Simulation summary

orthorhombic ScTi$_2$N$_2$ in Immm, orthorhombic, (103) facet / RPBE (remark: on (103), nearest to Ti) / barrier to splitting gaseous N2 in RPBE: 0.01 eV
4Hc-TaSe$_2$ / r2SCAN+rVV10 / formation energy: -0.94 eV/atom